Calculated properties

compound & symmetry & method & result \\
\hline
monoclinic cobalt tin bromide (CoSnBr$_6$) & C2/c & r2SCAN+U+rVV10 & mean Bader charge on cobalt atoms 1.14 e; mean Bader charge on tin atoms 1.78 e; mean Bader charge on bromine atoms -0.49 e \\
monoclinic CsGeBr$_2$F & Cm & r2SCAN+rVV10 & mean Bader charge on cesium atoms 0.87 e; mean Bader charge on germanium atoms 1.20 e; mean Bader charge on bromine atoms -0.65 e; mean Bader charge on fluorine atoms -0.77 e \\
rhombohedral Mg-In-Ga compound Mg$_2$In$_2$Ga$_{15}$ & R$\bar{3}$m & r2SCAN & mean Bader charge on magnesium atoms 1.56 e; mean Bader charge on indium atoms 0.24 e; mean Bader charge on gallium atoms -0.24 e \\
TlCuZrTe2Se & Cmcm & r2SCAN+rVV10 & mean Bader charge on thallium atoms 0.56 e; mean Bader charge on copper atoms 0.23 e; mean Bader charge on zirconium atoms 1.84 e; mean Bader charge on tellurium atoms -0.82 e; mean Bader charge on selenium atoms -0.99 e \\
orthorhombic Sr-Pd-Au compound Sr$_4$Pd$_3$Au & Pmm2 & r2SCAN & mean Bader charge on strontium atoms 1.32 e; mean Bader charge on palladium atoms -1.32 e; mean Bader charge on gold atoms -1.30 e \\
monoclinic zinc protactinium iodide (Zn$_2$PaI$_8$) & C2/m & r2SCAN+rVV10 & mean Bader charge on zinc atoms 0.80 e; mean Bader charge on protactinium atoms 2.09 e; mean Bader charge on iodine atoms -0.46 e \\
CaIr2Ga9 & P6/mmm & r2SCAN & mean Bader charge on calcium atoms 1.44 e; mean Bader charge on iridium atoms -1.42 e; mean Bader charge on gallium atoms 0.16 e \\
orthorhombic TbCuB$_5$O$_{10}$ & Ibam & r2SCAN+U & mean Bader charge on terbium atoms 2.32 e; mean Bader charge on copper atoms 1.29 e; mean Bader charge on boron atoms 2.44 e; mean Bader charge on oxygen atoms -1.58 e \\
cubic Ti-Fe-Rh compound TiFe$_4$Rh & F$\bar{4}$3m & r2SCAN & mean Bader charge on titanium atoms 1.45 e; mean Bader charge on iron atoms -0.15 e; mean Bader charge on rhodium atoms -0.85 e \\
cubic Mg-Rh-Pd-Al compound MgRhPdAl & F$\bar{4}$3m & r2SCAN & mean Bader charge on magnesium atoms 1.61 e; mean Bader charge on rhodium atoms -1.81 e; mean Bader charge on palladium atoms -1.54 e; mean Bader charge on aluminum atoms 1.74 e \\
rhombohedral Sc-Ni-Cu-Zn compound Sc$_4$NiCu$_2$Zn & R$\bar{3}$m & r2SCAN & mean Bader charge on scandium atoms 1.48 e; mean Bader charge on nickel atoms -1.77 e; mean Bader charge on copper atoms -1.43 e; mean Bader charge on zinc atoms -1.28 e \\
triclinic indium vanadium selenide (InV$_6$Se$_8$) & P$\bar{1}$ & r2SCAN & mean Bader charge on indium atoms 0.69 e; mean Bader charge on vanadium atoms 1.30 e; mean Bader charge on selenium atoms -1.06 e \\